DFT results

With the RPA on the bulk modulus (on r2SCAN's orbitals), we obtain for Al$_2$Ag$_2$Te$_3$S (C2, no. 5) a bulk modulus in the random-phase approximation of 50.5 GPa.
With r2SCAN+U, we obtain for NdMg2FeO6 (Pc) (remark: 4f moments left out) a maximum local magnetic moment of 2.68 μB, a J$_s$ of 0.00 T and an E(lowest non-FM order) − E(FM) of -1 meV per magnetic atom.
Calculations on the (112) surface of ZrWO4 (I41/amd) with r²SCAN yield an ionisation energy of 4.6 eV.
Calculations on Nb$_{14}$Ba$_{13}$O$_{42}$ (P-1, no. 2) with HSE06 yield a cell volume per atom of 14 Å³ per atom.
With r2SCAN+rVV10, we obtain for InNaK$_2$As$_2$ (Ibam, no. 72) a net spin moment of 0.0 μ_B/atom.
Measurements on C (Fd-3m) find a smallest direct gap of 7.35 eV (diamond). Calculations on diamond (carbon) with HSE06 yield a calculated E$_g$ (direct) of 7.01 eV.
Calculations on CoFe$_3$ (P4/mmm, no. 123) with r2SCAN+DMFT at 600 K with a fixed double counting, paramagnetic yield a DMFT-calculated electronic gap of the paramagnet of 0.0 eV, a maximum instantaneous local moment along a single axis (DMFT) of 2.49 μB and a largest long-time local moment (z component, paramagnetic DMFT) of 2.08 μB.
Calculations on double perovskite MoCaSr$_2$O$_6$ with r²SCAN yield a compression modulus of 126 GPa.